Task: estimate the r2SCAN + harmonic transition-state theory result for an As dangling bond (backed by two Ga) near the interface of Al2O3 on As-terminated GaAs(001) (0.7 Å into the GaAs from interface 1, the upper As-terminated (001) face of GaAs against Al2O3, total charge +1, reaction: As-H + H in a bond of the channel → bare As + H2) (remark: one path at one site in one model; the bonds that change differ from those named; only one step of a longer route, starting from an intermediate; a lower spin state wasn't relaxed; only H's modes are counted, with one too many at the saddle; no tunnelling; not checked against measurements).
Answer: KIE (k_H/k_D) of the reverse reaction at 125 °C 2.4 and KIE (k_H/k_D) of the reverse reaction at 400 °C 1.8

Q: What does r2SCAN + harmonic transition-state theory give for a near-interface Si dangling bond with one Ge and two Si back-bonds under HfO2/SiO2 on Si-strained Si0.5Ge0.5(001) (0.5 Å into the Si0.5Ge0.5 from interface 1, the upper (001) face of Si0.5Ge0.5 against SiO2, total charge +1, reaction: Si-H → bare Si + H in a nearby bond) (remark: one path at one site in one model; the products have a lower arrangement; a carrier stays in the bands, so the reacting atoms have another charge; only H's modes are counted; no tunnelling; the same calculation in HSE06 missed its lab check)?
A: The KIE (k_H/k_D) of the reverse reaction at 125 °C is 2.0 and the KIE (k_H/k_D) of the reverse reaction at 400 °C is 1.6.